When the orthorhombic LaIr₂B₂(010) surface (Fddd, #70) is calculated with r2SCAN, the work function is 3.97 eV. We ran r2SCAN on the orthorhombic Sc₂Ir₃Al₉(010) surface (Cmcm, #63) and found that its work function is 3.72 eV. We ran r2SCAN on the (012) surface of UTaC2 (Pnma) and found that its work function is 2.86 eV. When the orthorhombic Ir₃GeSi₂(001) surface (Pnma, #62) is calculated with r2SCAN, the work function is 4.64 eV. When the monoclinic AcRhSi₃(001) surface (C2/m, #12) is calculated with r2SCAN, the work function is 2.66 eV. We ran r2SCAN on the trigonal ordered Ge₀.₅Si₀.₅(101̄0) surface (P3̄m1, #164) and found that its work function is 4.65 eV. When the tetragonal TaNb₂Ni₉(112) surface (I4/mmm, #139) (nonmagnetic calculation) is calculated with r2SCAN, the work function is 4.27 eV. When the (12-30) surface of Ag3Zn4 (P63/m) is calculated with r2SCAN, the work function is 4.43 eV. We ran r2SCAN on the tetragonal V₄Ru₂Pt₃(001) surface (I4/mmm, #139) and found that its work function is 4.98 eV. We ran r2SCAN on the hexagonal ThNi₅(303̄1) surface (P6/mmm, #191) and found that its work function is 3.95 eV. We ran r2SCAN+rVV10 on the orthorhombic AcCdSbSe(101) surface (Pmmn, #59) and found that its work function is 4.51 eV. When the orthorhombic Rh₃BO₆(121) surface (Pnma, #62) is calculated with r2SCAN, the work function is 5.60 eV. When the (001) surface of Ru2ZrGa (P4/mmm) is calculated with r2SCAN, the work function is 3.75 eV. We ran r2SCAN on the rhombohedral Zr₈O₃N₆(0001) surface (R3̄m, #166) and found that its work function is 4.47 eV. We ran r2SCAN on the (110) surface of TaMnCo2 (Fm-3m) and found that its work function is 4.73 eV. When the rhombohedral Nb₂CBi₂(0001) surface (R3̄m, #166) is calculated with r2SCAN+rVV10, the work function is 4.15 eV.